Simulation summary

* Y2PbC [P63/mmc]: r2SCAN+SOC density of states within about 0.2 eV of the Fermi level 0.394 states/eV per atom